adsorbed layer of P atoms on Al-terminated theta-CuAl2(001), lateral cell area: 1.46 nm²
functional: rev-vdW-DF2
remark: not checked against measurements; the surface itself rearranges; at best metastable in rev-vdW-DF2; may be far too high, as forms that rebuild the surface were set aside
E_f per adsorbate at 14.4 nm⁻² (average, referenced to PH3(g) and H2(g)): -0.40 eV

SiMe3(OMe) adsorbed on TiN(111), with a full layer of O in the places of the next N, and H on one O in three, molecularly adsorbed at 1.08 per nm²
functional: rev-vdW-DF2
remark: not checked against measurements; an idealized termination
energy of adsorption, negative when adsorption is favorable: -0.83 eV

a-Al2O3 with an OH site density of 7.2 sites/nm², reaction O-H* + SiH3Cl → O-SiH2Cl* + H2, slab cell with a surface area of 1.11 nm²
functional: optB88-vdW//r2SCAN+rVV10
remark: r2SCAN+rVV10 missed its lab check on barriers; a higher saddle may lie on the way; includes a surface proton's move; one patch of a glass that a learned potential made; other bonds change too; the slab has a lower form
activation barrier from the adsorbed state: 1.05 eV

fcc copper
functional: PBEsol + Boltzmann transport
ρ_ph(295 K): 1.62 μΩ·cm
ρ_ph(373 K): 2.09 μΩ·cm
ρ_ph(673 K): 3.88 μΩ·cm